Simulation summary

When Ta<sub>2</sub>AuAl intermetallic (P4/mmm, No. 123) is calculated with r²SCAN (remark: doubtful), the basal-plane ρ<sub>e</sub>-ph at 300 K is 14.51 μΩ·cm.
We ran HSE06+BSE on ScGaAl<sub>2</sub>N<sub>4</sub> (scandium gallium aluminum nitride) (Cmmm, No. 65) (ε_[100] = -1.2%, uniaxial) and found that its RI at 589 nm (incl. excitons) is 2.551.
We ran PBEsol on SnPt<sub>3</sub>Ge<sub>2</sub> (tin platinum germanide) (P6/mmm, No. 191) and found that its calculated energy gap is 0.0 eV.
We ran PET-OMAD-S (machine-learned potential) on Mg2HfGeSe6 (R3) and found that its cell volume per atom is 23 Å^3/atom.
When Rh<sub>2</sub>AgCu<sub>3</sub> intermetallic (P4/mmm, No. 123) is calculated with PBEsol, the elastic tensor component C<sub>13</sub> is 173.2 GPa, the elastic tensor component C<sub>33</sub> is 197.9 GPa, the elastic tensor component C<sub>44</sub> is 98.96 GPa, the max. atomic spin moment m<sub>s</sub> is 0.318 Bohr magnetons, the unscreened plasma energy averaged over polarisation directions is 5.518 eV and the unscreened plasma energy in the basal plane is 6.021 eV.
We ran PBEsol on Bi<sub>3</sub>Sb<sub>2</sub>Te (P-3m1, No. 164) and found that its density of states within about 0.2 eV of the Fermi energy is 0.608 states/eV per atom.
When Zn5OSe4 (I-4m2) is calculated with PBEsol (remark: doubtful), the relative permittivity ε<sub>r</sub> (electronic contribution, averaged over directions) is 7.635 and the n<sub>∞</sub> (orientational average) is 2.763.
When Al<sub>2</sub>CS (I-42d, No. 122) is calculated with GW (G0W0 from HSE06), the calculated smallest valence-to-conduction band gap at the same k-point is 2.822 eV.
When Mg3CdO4 (P3m1) is calculated with vdW-DF3-opt1, the cell volume per atom is 13 Å^3/atom.
We ran optB88-vdW on Al<sub>3</sub>InN<sub>2</sub>As<sub>2</sub> (Cm, No. 8) and found that its density of states within about 0.2 eV of the Fermi energy is 0.111 states/eV per atom.
We ran N12 on Ba3Pd3Zn3CdSi2 (Cm) and found that its formation energy is -0.4 eV/atom.
We ran MEAM (force field) on MnFe<sub>2</sub>Co<sub>3</sub> intermetallic (P2/m, No. 10) and found that its bulk modulus B<sub>0</sub> is 201 GPa.
When Cs2ZnF5 (P4/mmm) (-1% biaxial strain in the (001) plane) is calculated with r2SCAN+SOC (remark: doubtful: the average over energy may be far from the value at the Fermi level itself, and can even change the other way), the density of states within about 0.2 eV of the Fermi energy is 0.860 states/eV per atom.
When TaP2 (C2/m) is calculated with PBEsol, the softest optical mode frequency at q = 0 (negative if unstable) is 139.4 cm⁻¹.
When ZnIn2SnO6 (R3) (-1.2% uniaxial strain along [0001]) is calculated with r²SCAN, the strain energy per atom is 0.933 meV/atom and the axial stress under uniaxial loading (tensile positive) is -2.066 GPa.
When Y<sub>2</sub>Ni<sub>2</sub>Te (yttrium nickel telluride) (P-6m2, No. 187) is calculated with PBEsol, the cell volume per atom is 21 Å^3/atom.
We ran HSE06 on monoclinic Al1 Ga1 In2 P2 Sb2 (No. 8) (-1.6% biaxial strain in the (010) plane) and found that its calculated energy gap is 1.3 eV.
When Mg2SiO4 (P-3m1) is calculated with r²SCAN, the softest optical mode frequency at q = 0 (negative if unstable) is 154.2 cm⁻¹, the relative permittivity ε<sub>r</sub> (electronic contribution, averaged over directions) is 2.710, the n<sub>∞</sub> (orientational average) is 1.646 and the birefringence (n<sub>e</sub> − n<sub>o</sub>) is 0.025. Measurements on Mg2SiO4 (forsterite, Pnma) find a size of the birefringence of 0.035 (at 589 nm, gamma minus alpha). Measurements on Mg2SiO4 (olivine) find a refractive index of 1.651 (at 589 nm, mean index).
We ran MACE-MPA-0+D3(BJ) (machine-learned potential) on ZrSe<sub>2</sub>Br<sub>2</sub> (C2/m, No. 12) (-3.6% biaxial strain parallel to (001)) (remark: doubtful: it relaxed to a cell whose proportions differ from the given one's by over 8%) and found that its strain energy per atom is 19.57 meV/atom and its direction-averaged in-plane stress σ<sub>ip</sub> (positive for tension) is -3.311 GPa.
When Sr2CaSe3 (P-3m1) is calculated with HSE06, the calculated energy gap is 3.1 eV.
We ran rVV10 on Ca<sub>4</sub>NaB<sub>3</sub>N<sub>6</sub> (Im-3m, No. 229) and found that its electron effective mass m* is 0.40 m0.
When SrNiSi<sub>3</sub> (strontium nickel silicide) (Fmm2, No. 42) is calculated with optB86b-vdW, the density of states within about 0.4 eV of the Fermi energy is 0.315 states/eV per atom.
When SnCdBeSiP<sub>4</sub> (I-4, No. 82) is calculated with PET-MAD-S 1.6 (machine-learned potential), the formation energy is -0.2 eV/atom.
When Mg<sub>2</sub>CdZn<sub>2</sub>O<sub>5</sub> (magnesium cadmium zinc oxide) (Imm2, No. 44) is calculated with PBEsol (remark: doubtful), the directionally averaged hole effective mass (harmonic mean) is 0.832 m0.
When orthorhombic B2 Co2 Mn1 Ni1 (No. 42) is calculated with MACE-MPA-0 (machine-learned potential) (remark: without LO-TO splitting), the highest Γ-point phonon frequency is 498 cm⁻¹.
We ran rSCAN on Mo<sub>3</sub>TaSe<sub>7</sub>Te (P3m1, No. 156) (remark: doubtful: it includes the strain energy of another functional's geometry) and found that its formation energy is -0.7 eV/atom.
We ran r²SCAN on W<sub>2</sub>NbIr intermetallic (P4<sub>2</sub>/mmc, No. 131) (at the lattice parameters of Ta<sub>2</sub>NbIr) and found that its mean nearest-neighbour distance is 2.640 Å and its ⟨d<sub>NN</sub>⟩ (W site, 14-fold coordination) is 2.987 Å.
When BiTeF (P6<sub>3</sub>mc, No. 186) (+1% biaxial strain parallel to (0001)) is calculated with HSE06 (remark: without LO-TO splitting), the highest Γ-point phonon frequency is 215 cm⁻¹.
When CaPdAuP2 (I-4m2) is calculated with PBEsol, the density of states within about 0.2 eV of the Fermi energy is 0.246 states/eV per atom, the Hill-averaged shear modulus G<sub>H</sub> is 35.65 GPa, the Young's modulus (Voigt–Reuss–Hill average) is 96.50 GPa, the elastic tensor component C<sub>11</sub> is 163.1 GPa, the elastic tensor component C<sub>12</sub> is 61.58 GPa and the elastic tensor component C<sub>13</sub> is 95.01 GPa.
When SrMgPtGe<sub>2</sub> (strontium magnesium platinum germanide) (I-4m2, No. 119) is calculated with r²SCAN, the unit cell dimension a is 4.290 Å, the unit-cell parameter c is 11.13 Å, the mass density is 7.332 g cm⁻³, the mean nearest-neighbour distance is 2.725 Å, the minimum first-shell coordination distance d<sub>min</sub> of Pt is 2.624 Å and the longest Pt–neighbour distance in the first coordination sphere is 2.624 Å.
When Rb<sub>2</sub>ThAu<sub>2</sub>Se<sub>4</sub> (rubidium thorium gold selenide) (C2/m, No. 12) is calculated with r2SCAN+SOC (remark: doubtful: it includes the strain energy of another functional's geometry), the formation energy is -1.2 eV/atom.
When L12 Pd<sub>3</sub>Ti (ε_[111] = +1.5%, uniaxial) is calculated with r²SCAN (remark: without LO-TO splitting), the highest Γ-point phonon frequency is 219 cm⁻¹.